DFT results

GaAlP2(1 0 0) surface [No. 115], top layer AlP, then GaP, from the bulk band edges by HSE06 hybrid DFT → IP 5.90 eV
C12H12BIN8Pb(0 1 0) surface [No. 2], top layer I, then N, from the bulk band edges by r²SCAN+rVV10 → IP 6.07 eV
InMoO4(1 1 1) surface [No. 65], top layer O, then O and InMo, from the bulk band edges by HSE06 hybrid DFT → IP 6.10 eV
iron diboride(1 1 0) surface [No. 62], top layer B, then FeB, from the bulk band edges by r2SCAN meta-GGA → IP 4.64 eV
SrLa2Ta2N6(0 0 1) surface [No. 139], top layer half a plane of Sr, then 2 N, from the bulk band edges by HSE06 hybrid DFT (remark: The ionisation energy lies outside the usual range, so it may be wrong) → IP 1.28 eV
NiInGaF6(0001) surface [No. 149], top layer half a plane of In, then 3 F, from the bulk band edges by r²SCAN+U → IP 6.14 eV
KC6O3NH2Cl2(0 0 1) surface [No. 2], top layer Cl, then H, from the bulk band edges by r²SCAN+rVV10 → IP 5.58 eV
TiNb3O6(11-20) surface [No. 148], top layer O, then O (out of NbO2), NbO (out of NbO2) and NbO, from the bulk band edges by HSE06 hybrid DFT → IP 5.64 eV
Sr2ZnF6(0 1 0) surface [No. 64], top layer F, then Sr, from the bulk band edges by r2SCAN meta-GGA → IP 6.97 eV
SrAg2S2(0001) surface [No. 164], top layer Ag, then S, from the bulk band edges by HSE06 hybrid DFT → IP 5.39 eV
cupric triflate(1 1 1) surface [No. 2], top layer CS, then OF, from the bulk band edges by r²SCAN+rVV10 → IP 6.69 eV
YScO3 [P63cm], (10-10) surface, ending in O over YScO, O and YScO3, from the bulk band edges by HSE06 hybrid DFT → IP 5.91 eV